Calculated properties

1. HfSi (Fm3̄m, #225): vdW-DF3-opt2 density of states within about 0.2 eV of the Fermi level 0.278 states/eV per atom, mean Fermi velocity 4.404 10⁵ m/s
2. CGeSi₃ (R3m, #160): vdW-DF3-opt1 calculated band gap 0.00 eV
3. Cu₂ZnPbSe₄ (I4̄, #82), at 2 GPa: HSE06 volume 23.3 Å³/atom
4. Zr₄Rh₄AsP₃ (P4̄3m, #215): HSE06 calculated band gap 1.80 eV
5. Zr₂AgAuZn₂ (P6̄m2, #187), at 7.5 GPa: HSE06 volume 16.8 Å³/atom
6. Sc2TiC2 (C2/c), on the lattice of Sc2VC2: PBEsol density of states within about 0.2 eV of the Fermi level 0.589 states/eV per atom
7. Si4C3Ge (P-43m), at 16 GPa: MACE-MPA-0 (machine-learned potential) volume 11.8 Å³/atom
8. Si4Ge3Sn (Pm): r2SCAN+SOC volume 22.7 Å³/atom
9. CrIn2SbO8 (Cmmm): PBEsol mean electron mass 1.03 m_e
10. ordered Hf₁.₅Zr₀.₅Sn (P4̄m2, #115), -1% biaxial strain in the (001) plane: PBEsol density of states within about 0.2 eV of the Fermi level 0.652 states/eV per atom, energy relative to the unstrained cell 2.304 meV/atom, mean in-plane stress, positive in tension -1.570 GPa
11. TaV₂W₃C₃ (P3m1, #156): WC (remark: doubtful: it includes the strain energy of another functional's geometry) energy of formation -0.34 eV/atom
12. Nb₃In (Cmcm, #63): HSE06 (remark: doubtful: it includes the strain energy of another functional's geometry) energy of formation -0.09 eV/atom
13. ordered In₀.₇₅Al₀.₂₅Bi (P4̄3m, #215): PBEsol (remark: metallic, and in good metals electrons carry most of the heat; the lattice part leaves out scattering by electrons, so may be too high) lowest optical phonon at the zone centre (negative if imaginary) 18.34 cm⁻¹, mean lattice thermal conductivity at 300 K 4.061 W/(m K), mean lattice thermal conductivity at 300 K with a single isotope of each element 4.062 W/(m K)
14. Na₂LiFe₃O₆ (C2/m, #12): r²SCAN net moment 1.25 μB/atom
15. La₂Te₂S (R3̄m, #166): HSE06+D3(BJ) lowest optical phonon at the zone centre (negative if imaginary) 47.80 cm⁻¹
16. Pd₃Zn (Pm3̄m, #221), -0.75% biaxial strain in the (001) plane: HSE12 calculated band gap 0.00 eV